crystal; symmetry; system; theory; remark; result
AuPSr; P-6m2, hexagonal; point defect Ag_Au, doped with 25% silver; HSE06; -; N(E) within ~0.4 eV of E_F 0.145 states/eV per atom
Sr; Im-3m; neutral O interstitial, 32-atom cell; r2SCAN; -; maximum change in position of a host atom 0.345 Å
BaIrO5 (001) surface; P-1, triclinic; 13.2 Å thick layer; HSE12s; doubtful; conduction band minimum below the vacuum level 5.24 eV
AgMgPdZr (110) surface; F-43m, cubic; 9.3 Å thick layer; PET-MAD-S 1.6 (machine-learned potential); -; surface energy 1.29 J m⁻²
Sc2SnTe4; F222, orthorhombic; -; optB88-vdW; -; average volume per atom 31.8 Å3/atom
AgCoF4 (010) surface; Cmmm, orthorhombic; 14.5 Å thick layer; PBEsol+U; not the ground state; ionization potential (IP) 7.17 eV
HfOTi; P2/m, monoclinic; -; PBEsol; -; average volume per atom 13.5 Å3/atom
AsHf2NiP; P63/mmc, hexagonal; point defect Pt_Ni, substituted fraction x = 1/6; r2SCAN; -; "lattice constant a 3.799 Å; c-axis lattice parameter 13.22 Å; avg. dopant–NN distance (3 neighbors) 2.309 Å; volumetric strain based on volume per atom 1.742 %"